## a 6-layer stack of WSe2 in AbA CaC BcB CaC AbA BcB stacking, sites lettered from the bottom, anions in capitals
optB86b-vdW results
remark: not checked against measurements
lattice constant set equal to that of the freestanding monolayer: 3.297 Å
potential step ΔV (upper minus lower vacuum): -50.9 mV
P_2D (out of plane, positive upward): -0.451 pC/m

## pristine (001) facet of monoclinic-phase HfO2, ordered monolayer of the carboxylic acid C7H5F9O2 (R-COOH → RCOO* + H*, R = 1H,1H,2H,2H-perfluorohexyl, H* on a surface anion)
optB88-vdW on rev-vdW-DF2 geometries results
remark: this kind of calculation missed its lab check; at one density or more, includes a rearrangement of the surface
grafting density giving the lowest per-molecule energy (of 1.9, 2.53 and 3.79): 1.90 molecules/nm²

## surface reaction Rh(CH2CHCH2)(CO)2_ads → Rh(CH2CHCH)(CO)2_ads + H_ads on single-crystal Rh(100)
rev-vdW-DF2 results
remark: this method missed its lab check; it probably has a faster way to split
activation energy (Ea) relative to the adsorbed reactant state: 0.33 eV
transition-state level on the energy profile, with the gas-phase reactant as zero: -3.40 eV

## rock salt Zn0.67Mg0.33O with S on 8.33% of the anion sites, stress-free, one quasi-random Zn32Mg16O44S4 cell
r2SCAN results
remark: not checked against measurements
lattice constant a: 4.334 Å

## gas-phase silylation MoH2Cp2 + SiHCl3 → MoH(SiCl3)Cp2 + H2
PBE0-D3(BJ)//ωB97X-D3(BJ) results
remark: not checked against measurements
ΔH_rxn at 298 K: -77.9 kJ mol⁻¹

## hexagonal Re (No. 194), one nitrogen atom captured by a single vacancy, N next to 5 Re
r2SCAN results
remark: rough, from a coarse k-mesh
Ω_rel: 0.7 Å3

## β-Si3N4(0001) with 6.0 NH2 and 6.0 NH per nm², band of the antisymmetric N-B stretch of BH2 bonded to B and N (2 modes per cell) at the reacting site after the step N-H* + B2H6 → N-B2H5* + H2, 1.5 nm² cell
r2SCAN+rVV10 results
remark: such values missed their lab check in r2SCAN+rVV10; the product may have lower forms
harmonic wave number of the lowest-energy mode in the band: 714 1/cm
ω_harm (highest mode of the band): 744 1/cm

## PtAl2 (Fm-3m), Na on Pt's site
RPBE on r2SCAN geometries results
remark: not checked against measurements
dissolution energy of Na with elemental bulk Na and Pt as reference states: 4.45 eV